- Al(CH3)(ads) on CoAl(110), mixed Al–Co termination, 0.91 nm² cell: RPBE//rev-vdW-DF2 (remark: not checked against measurements) mean formation energy per adsorbate at 1.1 per nm², against Al(s), CH4(g) and H2(g) -0.63 eV, mean formation energy per adsorbate at 2.2 per nm², against Al(s), CH4(g) and H2(g) -0.65 eV, mean formation energy per adsorbate at 3.3 per nm², against Al(s), CH4(g) and H2(g) -0.63 eV, mean formation energy per adsorbate at 4.4 per nm², against Al(s), CH4(g) and H2(g) -0.64 eV, mean formation energy per adsorbate at 6.6 per nm², against Al(s), CH4(g) and H2(g) -0.54 eV, mean formation energy per adsorbate at 7.7 per nm², against Al(s), CH4(g) and H2(g) -0.38 eV
- BH on Ru(10-11), 0.93 nm² cell: RPBE//rev-vdW-DF2 average formation energy per adsorbate at a coverage of 17.3 nm⁻², relative to gas-phase BH3 and H2 -1.55 eV, average formation energy per adsorbate at a coverage of 22.7 nm⁻², relative to gas-phase BH3 and H2 -1.27 eV, average formation energy per adsorbate at a coverage of 23.8 nm⁻², relative to gas-phase BH3 and H2 -1.20 eV
- layer of adsorbed N atoms on Mo/Si-terminated tetragonal MoSi2(110), 1.25 nm² cell: optB88-vdW//rev-vdW-DF2 (remark: not checked against measurements) adlayer formation energy per adsorbate at 0.8/nm², with gas-phase N2 as the reference state -1.38 eV, adlayer formation energy per adsorbate at 2.4/nm², with gas-phase N2 as the reference state -1.28 eV
- SiH-covered Si-terminated C54-TiSi2(111), 1.36 nm² cell: RPBE//rev-vdW-DF2 (remark: not checked against measurements; lies above a mixture of thinner and denser layers in rev-vdW-DF2) average formation energy per adsorbate at a coverage of 4.4 nm⁻², relative to gas-phase SiH4 and H2 -0.02 eV
- atomic carbon on Al-terminated gamma-TiAl(110), 1.37 nm² cell: optB88-vdW//rev-vdW-DF2 (remark: not checked against measurements; a forced packing, past saturation) average formation energy per adsorbate at a coverage of 12.4 nm⁻², relative to gas-phase CH4 and H2 1.97 eV
- an adlayer of CH3C on Si-terminated TiSi(210) (axes b < c < a), 0.97 nm² cell: optB88-vdW//rev-vdW-DF2 (remark: not checked against measurements) average formation energy per adsorbate at a coverage of 7.2 nm⁻², relative to gas-phase CH4 and H2 1.96 eV, average formation energy per adsorbate at a coverage of 8.2 nm⁻², relative to gas-phase CH4 and H2 2.02 eV
- CN(ads) on NiSi(111), mixed Ni–Si termination, 1.16 nm² cell: rev-vdW-DF2 (remark: not checked against measurements; the surface itself rearranges; at best metastable in rev-vdW-DF2) adsorbate formation energy, averaged over all adsorbates at 13.8/nm², with respect to CH4(g), NH3(g) and H2(g) 3.26 eV
- atomic fluorine adsorbed as a layer on Co/Si-terminated CoSi2(110), 1.21 nm² cell: RPBE//rev-vdW-DF2 (remark: not checked against measurements; the surface itself rearranges; lies above a mixture of thinner and denser layers in rev-vdW-DF2) adlayer formation energy per adsorbate at 7.4/nm², with gas-phase F2 as the reference state -3.47 eV
- Sc-covered Al3Sc(111) surface with Al/Sc termination (atomic Sc adlayer), 1.16 nm² cell: optB88-vdW//rev-vdW-DF2 (remark: not checked against measurements; lies above a mixture of thinner and denser layers in rev-vdW-DF2; the program warned about an electronic state) average formation energy per adsorbate with respect to solid Sc, 3.4 adsorbates/nm² 0.33 eV, average formation energy per adsorbate with respect to solid Sc, 5.2 adsorbates/nm² 0.28 eV
- an adlayer of NH2 on Hf/N-terminated HfN(100), 1.03 nm² cell: r2SCAN+rVV10//rev-vdW-DF2 (remark: not checked against measurements; lies above a mixture of thinner and denser layers in rev-vdW-DF2; the program warned about an electronic state) average formation energy per adsorbate at a coverage of 3.9 nm⁻², relative to gas-phase NH3 and H2 -1.43 eV, average formation energy per adsorbate at a coverage of 5.8 nm⁻², relative to gas-phase NH3 and H2 -1.46 eV
- adlayer of NH on the Si-terminated (10-12) surface of TaSi2, 1.53 nm² cell: rev-vdW-DF2 (remark: not checked against measurements; the surface itself rearranges; at best metastable in rev-vdW-DF2) average formation energy per adsorbate at a coverage of 16.4 nm⁻², relative to gas-phase NH3 and H2 -0.47 eV
- N(CH3)2 on Mo(111), 1.2 nm² cell: RPBE//rev-vdW-DF2 adsorbate formation energy, averaged over all adsorbates at 0.8/nm², with respect to CH4(g), NH3(g) and H2(g) 1.78 eV, adsorbate formation energy, averaged over all adsorbates at 1.7/nm², with respect to CH4(g), NH3(g) and H2(g) 1.80 eV, adsorbate formation energy, averaged over all adsorbates at 2.5/nm², with respect to CH4(g), NH3(g) and H2(g) 1.82 eV, adsorbate formation energy, averaged over all adsorbates at 3.3/nm², with respect to CH4(g), NH3(g) and H2(g) 1.94 eV, adsorbate formation energy, averaged over all adsorbates at 4.2/nm², with respect to CH4(g), NH3(g) and H2(g) 2.04 eV, adsorbate formation energy, averaged over all adsorbates at 5.0/nm², with respect to CH4(g), NH3(g) and H2(g) 2.25 eV
- an adlayer of atomic O on Ir(211), 1.09 nm² cell: optB88-vdW//rev-vdW-DF2 adlayer formation energy per adsorbate at 14.6/nm², with gas-phase O2 as the reference state -1.53 eV, adlayer formation energy per adsorbate at 16.4/nm², with gas-phase O2 as the reference state -1.45 eV
- θ-CuAl2(001) slab with Al termination and an OH adsorbate layer, 1.46 nm² cell: RPBE//rev-vdW-DF2 (remark: not checked against measurements; the surface itself rearranges; may be far too high, as forms that rebuild the surface were set aside) average formation energy per adsorbate at a coverage of 13.7 nm⁻², relative to gas-phase H2O and H2 -1.10 eV, average formation energy per adsorbate at a coverage of 15.1 nm⁻², relative to gas-phase H2O and H2 -1.02 eV
- an adlayer of CH3O on Si-terminated MnP-type RhSi(011) (axes b < a < c), 1.58 nm² cell: rev-vdW-DF2 (remark: not checked against measurements; the surface itself rearranges) adsorbate formation energy, averaged over all adsorbates at 6.3/nm², with respect to CH4(g), H2O(g) and H2(g) 0.01 eV, adsorbate formation energy, averaged over all adsorbates at 7.6/nm², with respect to CH4(g), H2O(g) and H2(g) 0.17 eV, adsorbate formation energy, averaged over all adsorbates at 8.8/nm², with respect to CH4(g), H2O(g) and H2(g) 0.32 eV, adsorbate formation energy, averaged over all adsorbates at 10.1/nm², with respect to CH4(g), H2O(g) and H2(g) 0.49 eV
- NH on Pt(111), 1.29 nm² cell: RPBE//rev-vdW-DF2 (remark: the surface itself rearranges) average formation energy per adsorbate at a coverage of 9.3 nm⁻², relative to gas-phase NH3 and H2 1.64 eV, average formation energy per adsorbate at a coverage of 11.7 nm⁻², relative to gas-phase NH3 and H2 1.87 eV
- layer of adsorbed CHC on Si-terminated HfSi(210) (lattice parameters b < c < a), 1.07 nm² cell: RPBE//rev-vdW-DF2 (remark: not checked against measurements) average formation energy per adsorbate at a coverage of 6.5 nm⁻², relative to gas-phase CH4 and H2 3.92 eV, average formation energy per adsorbate at a coverage of 7.5 nm⁻², relative to gas-phase CH4 and H2 4.03 eV, average formation energy per adsorbate at a coverage of 8.4 nm⁻², relative to gas-phase CH4 and H2 4.18 eV
- layer of adsorbed C5H5 on a Rh(211) slab, 1.78 nm² cell: RPBE//rev-vdW-DF2 (remark: not checked against measurements) average formation energy per adsorbate at a coverage of 3.9 nm⁻², relative to gas-phase CH4 and H2 6.42 eV, average formation energy per adsorbate at a coverage of 4.5 nm⁻², relative to gas-phase CH4 and H2 6.76 eV
- B adatom layer on the (111) face of nickel, 0.85 nm² cell: r2SCAN+rVV10//rev-vdW-DF2 (remark: not checked against measurements; the surface itself rearranges) average formation energy per adsorbate at a coverage of 7.1 nm⁻², relative to gas-phase BH3 and H2 -1.24 eV
- adsorbed layer of O atoms on Si-terminated Mo5Si3(110), 1.01 nm² cell: optB88-vdW//rev-vdW-DF2 (remark: not checked against measurements) adlayer formation energy per adsorbate at 1.0/nm², with gas-phase O2 as the reference state -3.66 eV, adlayer formation energy per adsorbate at 4.0/nm², with gas-phase O2 as the reference state -3.60 eV, adlayer formation energy per adsorbate at 6.0/nm², with gas-phase O2 as the reference state -3.64 eV, adlayer formation energy per adsorbate at 8.0/nm², with gas-phase O2 as the reference state -3.60 eV, adlayer formation energy per adsorbate at 9.9/nm², with gas-phase O2 as the reference state -3.56 eV
- adlayer of CN on the Al-terminated (110) surface of Al3Ta, 1.4 nm² cell: rev-vdW-DF2 (remark: not checked against measurements) adsorbate formation energy, averaged over all adsorbates at 0.7/nm², with respect to CH4(g), NH3(g) and H2(g) 2.27 eV
- an adlayer of Me-amd on Cu(111), 1.41 nm² cell, Me-amd: N,N'-dimethylacetamidinate: RPBE//rev-vdW-DF2 (remark: not checked against measurements) adsorbate formation energy, averaged over all adsorbates at 0.7/nm², with respect to CH4(g), NH3(g) and H2(g) 5.73 eV, adsorbate formation energy, averaged over all adsorbates at 1.4/nm², with respect to CH4(g), NH3(g) and H2(g) 5.88 eV, adsorbate formation energy, averaged over all adsorbates at 2.1/nm², with respect to CH4(g), NH3(g) and H2(g) 5.90 eV, adsorbate formation energy, averaged over all adsorbates at 2.8/nm², with respect to CH4(g), NH3(g) and H2(g) 6.01 eV, adsorbate formation energy, averaged over all adsorbates at 3.5/nm², with respect to CH4(g), NH3(g) and H2(g) 6.37 eV, adsorbate formation energy, averaged over all adsorbates at 4.3/nm², with respect to CH4(g), NH3(g) and H2(g) 7.18 eV
- adlayer of CH3C on the Al-terminated (110) surface of Al3Ti, 1.4 nm² cell: RPBE//rev-vdW-DF2 (remark: not checked against measurements; the surface itself rearranges) average formation energy per adsorbate at a coverage of 5.7 nm⁻², relative to gas-phase CH4 and H2 2.85 eV, average formation energy per adsorbate at a coverage of 7.1 nm⁻², relative to gas-phase CH4 and H2 2.99 eV
- CH3C adsorbed on Si-terminated tetragonal WSi2(112), 1.24 nm² cell: optB88-vdW//rev-vdW-DF2 (remark: not checked against measurements) average formation energy per adsorbate at a coverage of 0.8 nm⁻², relative to gas-phase CH4 and H2 1.32 eV, average formation energy per adsorbate at a coverage of 3.2 nm⁻², relative to gas-phase CH4 and H2 1.38 eV, average formation energy per adsorbate at a coverage of 4.8 nm⁻², relative to gas-phase CH4 and H2 1.54 eV
- OH/ZrSi2(021) adlayer (Si-terminated substrate, axes c < a < b), 0.92 nm² cell: optB88-vdW//rev-vdW-DF2 (remark: not checked against measurements; the surface itself rearranges; at best metastable in rev-vdW-DF2; lies above a mixture of thinner and denser layers in rev-vdW-DF2; may be far too high, as forms that rebuild the surface were set aside) average formation energy per adsorbate at a coverage of 16.4 nm⁻², relative to gas-phase H2O and H2 -1.12 eV
- an adlayer of acac on Si-terminated NiSi2(111), 1.15 nm² cell, acac: acetylacetonate: optB88-vdW//rev-vdW-DF2 (remark: not checked against measurements; the surface itself rearranges; a forced packing, past saturation) adsorbate formation energy, averaged over all adsorbates at 6.1/nm², with respect to CH4(g), H2O(g) and H2(g) 4.96 eV
- an adlayer of atomic N on Al/Ni-terminated NiAl(110), 0.94 nm² cell: RPBE//rev-vdW-DF2 (remark: not checked against measurements; the surface itself rearranges; at best metastable in rev-vdW-DF2; may be far too high, as forms that rebuild the surface were set aside) adlayer formation energy per adsorbate at 14.9/nm², with gas-phase N2 as the reference state 0.64 eV
- adlayer of ScCp on Sc/Si-terminated ScSi(010) (axes c < a < b), 1.6 nm² cell: rev-vdW-DF2 (remark: not checked against measurements; lies above a mixture of thinner and denser layers in rev-vdW-DF2) mean formation energy per adsorbate at 1.3 per nm², against Sc(s), CH4(g) and H2(g) 4.05 eV, mean formation energy per adsorbate at 1.9 per nm², against Sc(s), CH4(g) and H2(g) 3.94 eV
- Ti-covered Ti5Si3(0001) surface with Si/Ti termination (atomic Ti adlayer), 1.44 nm² cell: RPBE//rev-vdW-DF2 (remark: not checked against measurements; its magnetic state may differ from rev-vdW-DF2's) average formation energy per adsorbate with respect to solid Ti, 0.7 adsorbates/nm² -0.03 eV, average formation energy per adsorbate with respect to solid Ti, 2.8 adsorbates/nm² -0.05 eV, average formation energy per adsorbate with respect to solid Ti, 4.2 adsorbates/nm² -0.05 eV, average formation energy per adsorbate with respect to solid Ti, 15.3 adsorbates/nm² 0.07 eV, average formation energy per adsorbate with respect to solid Ti, 16.0 adsorbates/nm² 0.06 eV
- CH3O(ads) on CoSi(100), mixed Co–Si termination, 1.17 nm² cell: rev-vdW-DF2 (remark: not checked against measurements; the surface itself rearranges; at best metastable in rev-vdW-DF2) adsorbate formation energy, averaged over all adsorbates at 8.5/nm², with respect to CH4(g), H2O(g) and H2(g) 0.46 eV, adsorbate formation energy, averaged over all adsorbates at 10.2/nm², with respect to CH4(g), H2O(g) and H2(g) 0.71 eV, adsorbate formation energy, averaged over all adsorbates at 11.1/nm², with respect to CH4(g), H2O(g) and H2(g) 0.87 eV
- an adlayer of CN on Ru/Si-terminated CsCl-type RuSi(110), 0.97 nm² cell: RPBE//rev-vdW-DF2 (remark: not checked against measurements) adsorbate formation energy, averaged over all adsorbates at 1.0/nm², with respect to CH4(g), NH3(g) and H2(g) 3.10 eV, adsorbate formation energy, averaged over all adsorbates at 3.1/nm², with respect to CH4(g), NH3(g) and H2(g) 3.18 eV, adsorbate formation energy, averaged over all adsorbates at 4.1/nm², with respect to CH4(g), NH3(g) and H2(g) 3.20 eV